With HSE06, we obtain for Nb_Hf in 1T-hafnium(IV) sulfide [P-3m1] (with the pure elements as reservoirs) (remark: a hybrid suits this metal reservoir poorly; not checked against measurements) a ΔH_f (E_F = E_VBM + E_g/2) of 2.24 eV, a lowest-formation-energy charge state at midgap of 1 e, an E_f(q = +1, E_F = E_VBM) of 1.33 eV, an E_f(q = 0, E_F = E_VBM) of 2.32 eV and an E_f(q = -1, E_F = E_VBM) of 3.75 eV.
With scalar-relativistic r2SCAN, we obtain for an isolated neutral Fe–W atom pair (lowest electronic state found) an E(HOMO) at a distance of 0.3 Å of -5.46 eV, an E(HOMO) at a distance of 0.35 Å of -6.30 eV, an E(HOMO) at a distance of 0.4 Å of -5.59 eV, an E(HOMO) at a distance of 0.45 Å of -4.53 eV, an E(HOMO) at a distance of 0.5 Å of -4.24 eV and an E(HOMO) at a distance of 0.6 Å of -3.14 eV.